compound; symmetry; functional; result
hexagonal BiNiY; P63mc, #186; DFT (r2SCAN); "Drude plasma frequency 1.05 eV; rms Fermi velocity ⟨v_F²⟩^(1/2) 3.15 ×10⁵ m/s; ρ0 × λ 210 ×10⁻¹⁶ Ω m²; minimum plasma frequency 0.75 eV; maximum Drude plasma frequency 1.16 eV; figure of merit ρλ along the optimal transport axis 197 ×10⁻¹⁶ Ω m²"
hexagonal ScYSi4CN6; P63mc, #186; DFT (r2SCAN); theoretical band gap Eg 2.7 eV
monoclinic Bi2RhCoZr2; Pm, #6; hybrid DFT (HSE06); "theoretical min. direct gap 1.15 eV; bandgap calculated with spin–orbit coupling (SOC) 0.96 eV; theoretical Eg^dir (with SOC) 1.07 eV"
tetragonal PtPd6Ni; P4/mmm, #123; DFT (r2SCAN); "magnetisation μ0M 0.35 T; spin polarization P at the Fermi energy -69 %"